At the PBE+D3(BJ) level, ordered TaSe1.5Te0.5 [P3m1] shows an enthalpy of formation of -0.67 eV per atom.
At the LDA level, ordered Mo0.5W0.5Se2 [P-3m1] (remark: doubtful: it includes the strain energy of another functional's geometry) shows an enthalpy of formation of -0.61 eV per atom.
According to GGA-PBE, Mo1 S3 Se1 W1 [P3m1] (remark: doubtful: it includes the strain energy of another functional's geometry) has an enthalpy of formation of -0.82 eV per atom.
According to GGA-PBEsol, Hf1 Mo2 N3 [P-6m2] has an enthalpy of formation of -0.90 eV per atom.
According to MACE-MPA-0 (machine-learned potential), Ni4SiGe3 [I4mm] has an enthalpy of formation of -0.24 eV per atom.
At the GGA-PBEsol level, Ge3 Pb1 [Cm] shows an enthalpy of formation of 0.16 eV per atom.
According to rSCAN, O12 Pb3 Sn3 W1 [R3] (remark: doubtful: it includes the strain energy of another functional's geometry) has an enthalpy of formation of -1.70 eV per atom.
At the MACE-MPA-0 (machine-learned potential) level, a 2D form of Bi1 Sb1 Sn1 Te4 shows an enthalpy of formation of -0.24 eV per atom.
According to PET-MAD-S 1.6 (machine-learned potential), Al3PAs2 [P3m1] has an enthalpy of formation of -0.65 eV per atom.
At the MACE-MPA-0 (machine-learned potential) level, Hg4 S3 Te5 Zn4 [P3m1] shows an enthalpy of formation of -0.32 eV per atom.
In the lab, YN (fcc, Fm-3m) shows a formation enthalpy of -71.5 kcal/mol (298 K). At the PET-MAD-S 1.6 (machine-learned potential) level, YN [F-43m] shows an enthalpy of formation of -1.71 eV per atom.
At the GGA-PBEsol level, ordered Ta0.5Nb0.5Se4 [P422] (remark: doubtful: it includes the strain energy of another functional's geometry) shows an enthalpy of formation of -0.56 eV per atom.